DFT results

monoclinic zirconium(IV) oxide, O vacancy neighboring a C-for-O substitution (VO–CO), charge -1, spin 1/2, on the O site with 4 Zr at a mean 2.21 Å and the O site with 3 Zr at a mean 2.09 Å, about C1 symmetry, nucleus: Zr with 6 O at 2.04 to 2.28 Å, with the most spin / r²SCAN on HSE06 geometries / local spin population from Voronoi analysis: 0.331 electrons
elemental silicon-I, Sn-vacancy complex (VSi–SnSi), charge +1, spin 1/2, about C2h symmetry, nucleus: Si with 4 Si at 2.36 to 2.39 Å, 3.92 Å from the atom with the most spin, mean of 2 alike / HSE06 (remark: sensitive to the k-mesh) / local spin population from Voronoi analysis: 0.014 electrons / local s-channel spin population (PAW-sphere projection): 0.001 electrons / site-projected net spin of p character (PAW sphere): 0.006 electrons
4H-SiC [P63mc], F on C's site next to interstitial N, 4H polytype, charge +1, spin 1/2, on the hexagonal site of C, about Cs symmetry, nucleus: C with 4 Si at 1.87 to 1.90 Å, 2.53 Å from the atom with the most spin / r²SCAN on HSE06 geometries (remark: a lower, rearranged state exists) / local spin population from Voronoi analysis: 0.090 electrons
zinc-blende SiGe [F-43m], B on Ge's site next to a vacancy of Si, an ordered alloy, charge -1, spin 1, about C3v symmetry, nucleus: Si with 4 Ge at 2.40 to 2.42 Å, 2.42 Å from the atom with the most spin, mean of 6 alike / r²SCAN on HSE06 geometries (remark: the ground state is unsure) / local spin population from Voronoi analysis: 0.059 electrons
m-hafnium(IV) oxide, F-for-O substitution neighboring a F-for-O substitution (FO–FO), charge -1, spin 1/2, on the O site with 3 Hf at a mean 2.08 Å and the O site with 3 Hf at a mean 2.08 Å, about C1 symmetry, nucleus: Hf with 6 O at 2.03 to 2.39 Å and 1 F at 2.33 Å, 3.56 Å from the atom with the most spin / HSE06 / local spin population from Voronoi analysis: -0.007 electrons / local s-channel spin population (PAW-sphere projection): -0.001 electrons / site-projected net spin of p character (PAW sphere): -0.001 electrons / d-orbital spin population in the atom's PAW sphere: 0.003 electrons
beta-trisilicon tetranitride, N vacancy neighboring a Mg-for-Si substitution (VN–MgSi), charge 0, spin 1/2, on the N site with 3 Si at a mean 1.73 Å, about Cs symmetry, nucleus: Si with 3 N at 1.69 Å, with the most spin / DD-PBE0 on HSE06 geometries (remark: this charge is never the stable one) / local spin population from Voronoi analysis: 0.263 electrons
sinoite (disilicon dinitride oxide), silicon–nitrogen divacancy (VSi–VN), charge 0, spin 1/2, about C1 symmetry, nucleus: Si with 1 O at 1.63 Å and 3 N at 1.72 to 1.73 Å, 1.72 Å from the atom with the most spin, mean of 2 alike / PBEsol on HSE06 geometries / local spin population from Voronoi analysis: 0.005 electrons
quartz (silicon(IV) oxide) [P3_221], interstitial Pt (Pt_i), charge +1, spin 1/2, about C2 symmetry, nucleus: Si with 4 O at 1.60 to 1.64 Å, 3.28 Å from the atom with the most spin, mean of 2 alike / PBEsol on HSE06 geometries / local spin population from Voronoi analysis: 0.000 electrons
C-type yttrium sesquioxide, O vacancy (VO), charge -1, spin 1/2, about C1 symmetry, nucleus: Y with 5 O at 2.23 to 2.33 Å, 3.55 Å from the atom with the most spin / HSE06 / local spin population from Voronoi analysis: -0.026 electrons / local s-channel spin population (PAW-sphere projection): -0.003 electrons / site-projected net spin of p character (PAW sphere): -0.009 electrons / d-orbital spin population in the atom's PAW sphere: -0.007 electrons